Calculated properties

hybrid DFT (HSE06) gives Sr7Bi16CuO48 in #12 a computed band gap of 2.71 eV.
DFT-PBEsol gives Hf5Zr2N2 in C2/m a shear modulus of 62 GPa and a Young's modulus of 163 GPa.
hybrid DFT (HSE06) gives CdTe a net moment of 0.00 μB/atom.
DFT (r2SCAN) gives the (101) scheelite CaWO4 surface a surface energy of 0.69 J/m2.